Calculated properties

CdIn4Sb4S (space group Cm, No. 8); derived from HSE06, and from the study of doping limits (r2SCAN+rVV10, against HSE06's band edges); span between the two doping limits: 0.83 eV
CdZnSi2As4 (space group I-4); derived from HSE06, and from the study of doping limits (r2SCAN, against HSE06's band edges); span between the two doping limits: 1.38 eV
ordered Mg0.5Cd0.5SiP2 (space group I-4, No. 82); derived from HSE06, and from the study of doping limits (r2SCAN, against HSE06's band edges); span between the two doping limits: 2.07 eV
sulvanite-type copper tantalum telluride; derived from HSE06, and from the study of doping limits (r2SCAN, against HSE06's band edges); span between the two doping limits: 1.93 eV
ordered MgSe0.5S0.5 (space group I-42d, No. 122); derived from HSE06, and from the study of doping limits (r2SCAN+rVV10, against HSE06's band edges); span between the two doping limits: 4.19 eV
ordered LiTe0.5S1.5 (space group P21/c, No. 14); derived from HSE06, and from the study of doping limits (r2SCAN+rVV10, against HSE06's band edges); span between the two doping limits: 1.47 eV
LiNbO3-type ZnSnO3 (space group R3c); derived from HSE06, and from the study of doping limits (r2SCAN, against HSE06's band edges); span between the two doping limits: 2.12 eV
SrMg2N2 (space group P-3m1); derived from HSE06, and from the study of doping limits (r2SCAN, against HSE06's band edges); span between the two doping limits: 2.31 eV
kesterite Ag2ZnGeS4 (space group I-4, No. 82); derived from HSE06, and from the study of doping limits (r2SCAN+rVV10, against HSE06's band edges); span between the two doping limits: 1.29 eV
BaGa2As2 (space group P21/c, No. 14); derived from HSE06, and from the study of doping limits (r2SCAN+rVV10, against HSE06's band edges); span between the two doping limits: 1.96 eV
Ca2ZnP2 (space group Cmc21, No. 36); derived from HSE06, and from the study of doping limits (r2SCAN, against HSE06's band edges); span between the two doping limits: 1.70 eV
Ag2HgSiS4 (space group I-42m, No. 121); derived from HSE06, and from the study of doping limits (r2SCAN, against HSE06's band edges); span between the two doping limits: 0.73 eV
InGaSe3 (space group P61); derived from HSE06, and from the study of doping limits (r2SCAN, against HSE06's band edges); span between the two doping limits: 1.88 eV
stannite-type Cu2ZnSiTe4; derived from HSE06, and from the study of doping limits (r2SCAN+rVV10, against HSE06's band edges); span between the two doping limits: 0.47 eV
LiAlSi (space group F-43m, No. 216); derived from HSE06, and from the study of doping limits (r2SCAN, against HSE06's band edges); span between the two doping limits: 1.28 eV
Ag2MoO4 (space group P-1); derived from HSE06, and from the study of doping limits (r2SCAN, against HSE06's band edges); span between the two doping limits: 0.72 eV
AgIn3As2Se2 (space group P-4m2, No. 115); derived from HSE06, and from the study of doping limits (r2SCAN+rVV10, against HSE06's band edges); span between the two doping limits: 0.58 eV
FeSi-type RuSi (space group P213); derived from HSE06, and from the study of doping limits (r2SCAN, against HSE06's band edges); span between the two doping limits: 2.22 eV
NaAlTe2 (space group I4/mcm, No. 140); derived from HSE06, and from the study of doping limits (r2SCAN, against HSE06's band edges); span between the two doping limits: 1.36 eV
chalcopyrite copper gallium telluride (space group I-42d, No. 122); derived from HSE06, and from the study of doping limits (r2SCAN+rVV10, against HSE06's band edges); span between the two doping limits: 1.04 eV
CuHg2AlS4 (space group I-4, No. 82); derived from HSE06, and from the study of doping limits (r2SCAN+rVV10, against HSE06's band edges); span between the two doping limits: 0.88 eV
Zn2Si2SbAs3 (space group C2); derived from HSE06, and from the study of doping limits (r2SCAN+rVV10, against HSE06's band edges); span between the two doping limits: 1.23 eV
ordered CuIn0.5Ga0.5Te2 (space group I-4, No. 82); derived from HSE06, and from the study of doping limits (r2SCAN, against HSE06's band edges); span between the two doping limits: 1.08 eV
CuPS (space group Pnma, No. 62); derived from HSE06, and from the study of doping limits (r2SCAN, against HSE06's band edges); span between the two doping limits: 2.33 eV